crystal & system & theory & remark & isotropic hyperfine coupling constant A$_{iso}$ of the 183W nucleus with the most spin density, charge state +1 [MHz] \\
\hline
W on Ga's site with added H near the interface of amorphous Al2O3 on β-Ga2O3(-201) & 0.3 Å on the β-Ga$_{2}$O$_{3}$ side of interface 1 & HSE06 & one site in one model; this method missed its lab check & -86.5 \\